DFT results

When Bi2NiHfO6 [P2_1/c, #14] is calculated with r2SCAN+U, the number of 6s electrons per bismuth atom in filled states is 1.8, the centre of gravity of the occupied Bi 6s states with respect to the top of the valence band is -8.23 eV, the number of 6p electrons per bismuth atom in filled states is 1.3, the centre of gravity of the occupied Bi 6p states with respect to the top of the valence band is -4.01 eV, the number of 3d electrons per nickel atom in filled states is 8.2 and the centre of gravity of the occupied Ni 3d states with respect to the top of the valence band is -2.89 eV.